DFT results

CH3CH2C(O)CHCHCHCH* + O* → CH3CH2C(O)CHCHCHC* + OH* on Ru(0001) by r2SCAN+rVV10//rev-vdW-DF2 (remark: the same calculation in rev-vdW-DF2 missed its lab check) -> ETS − EIS, with the reactants adsorbed separately as the initial state 1.62 eV